formula & space group & functional & lowest optical phonon at the zone centre (negative if imaginary) [cm⁻¹] \\
\hline
scheelite-type AgTcO$_4$ & I4$_1$/a, tetragonal & PBEsol & 69.36 \\